With PBEsol, we obtain for a (001)-oriented monoclinic strontium copper indium sulfide SrCuInS3 surface [P21/m] (8.1 Å slab) a conduction band minimum below the vacuum level of 4.34 eV.

With PBEsol, we obtain for tetragonal titanium palladium antimonide Ti5PdSb2 [I4/mcm] a near-Fermi-level density of states (DOS, window half-width ≈ 0.4 eV) of 1.206 states/eV per atom, a Voigt–Reuss–Hill shear modulus of 40.72 GPa, a polycrystalline Young's modulus (Hill) of 111.0 GPa, a single-crystal elastic constant C11 of 244.7 GPa, a single-crystal elastic constant C12 of 101.8 GPa and a single-crystal elastic constant C13 of 74.39 GPa.

Calculations on Y2ScGaN4 [C2/m] with HSE06 yield a calculated VBM–CBM gap of 1.61 eV.

Calculations on Ta substituting for Nb (Ta_Nb) (site 1 of 3) in trigonal C2N3Nb3V2 [P3m1] (1 out of 12) with HSE06 yield a near-Fermi-level density of states (DOS, window half-width ≈ 0.4 eV) of 0.380 states/eV per atom.